Calculated properties

* InGaZnO4 (P2/m), Li on Zn's site next to a vacancy of O, Ga and Zn ordered in rows, charge 0, spin 1/2, on the O site with 3 In and 1 Zn at a mean 2.12 Å, about Cs symmetry, nucleus: In with 5 O at 2.13 to 2.21 Å, 3.38 Å from the atom with the most spin, mean of 2 alike: r2SCAN on HSE06 geometries (remark: this charge is never the stable one) NQCC of ¹¹⁵In 208 MHz, Voronoi spin population of the atom 0.134 electrons
* Cl substituting for one Ru atom at a depth of 4.4 Å in Ru(10-11): BEEF-vdW on rescaled rev-vdW-DF2 geometries (remark: the same calculation in rev-vdW-DF2 missed its lab check on pure metals) ΔE for host + HCl(g) → host with Cl replacing one Ru + ½ H2(g) + Ru(s) 4.51 eV
* otherwise Cl-passivated Si(001)-2×1 surface, reaction SiHCl3(g) → SiHCl2* + Cl* (dissociative adsorption) at the two atoms of one dimer (bare Si and bare Si), in-plane supercell area 2.36 nm²: transition-state theory on RPBE//r2SCAN+rVV10 (remark: r2SCAN+rVV10 missed its lab check on barriers) base-10 logarithm of the per-site rate (s⁻¹, per free site) of barrier crossing from the gas at 1 Torr and 400 °C -4.0, base-10 logarithm of the per-site rate (s⁻¹, per free site) of barrier crossing from the gas at 1 Torr and 600 °C -2.8, base-10 logarithm of the per-site rate (s⁻¹, per free site) of barrier crossing from the gas at 1 Torr and 800 °C -2.0, base-10 logarithm of the per-site rate (s⁻¹, per free site) of barrier crossing from the gas at 1 Torr and 1000 °C -1.4
* amorphous HfO2 with 6.7 OH per 100 Å² of surface, reaction O-[C4H12NSi]* + Hf(OtBu)4 → O-Hf(OtBu)3* + [C4H12NSi]OtBu (Hf(OtBu)4 = tetrakis(tert-butoxo)hafnium) at a full inhibitor layer of bis(dimethylamino)dimethylsilane (bound by SiMe2(NMe2)2 + H* → SiC4H12N* + C2H7N; 1.7 per nm²), less one molecule per cell,, in-plane cell area 1.19 nm²: r2SCAN+rVV10 (remark: not checked against measurements; from a constrained structure, not a true saddle; one patch of a glass that a learned potential made) transition-state energy relative to the separated reactants -0.13 eV
* amorphous SiO2 with 1.4 free OH groups per nm², one impact of a neutral 25 eV Ar atom, incident along the normal, on a line that passes 1.52 Å from O 3.6 Å below the top and 1.12 Å from O 6.3 Å below the top, slab at 0 K, at the moment of the greatest force on the projectile: r2SCAN+rVV10 on r2SCAN geometries (remark: not checked against measurements; one trajectory, not a mean; a learned potential made the glass) potential energy relative to the slab at rest and the projectile at infinity 14.92 eV
* gaseous Ti(OEt)2, name: diethoxotitanium: ωB97M-V without VV10//ωB97X-D3(BJ) (remark: not checked against measurements) average static electronic dipole polarizability 16.8 Å^3
* body-centered cubic Mo, vacancy-mediated tin diffusion on the molybdenum sublattice, path: the lowest for long-range travel: r2SCAN (remark: the same calculation in PBEsol missed its lab check) volume of migration, defined as +∂E_m/∂p 0.5 Å^3, lowest slope of migration energy vs. tensile biaxial strain in the (110) plane among hop orientations -56 meV/%, strain derivative of the migration barrier for biaxial strain in the (110) plane (tensile positive), maximum over orientations 57 meV/%, lower limit over orientations of the slope of hopping barrier versus tensile strain, uniaxial loading along [100] -10 meV/%, largest (most positive) strain coefficient of the migration energy among orientations, under uniaxial tension along [100] 8 meV/%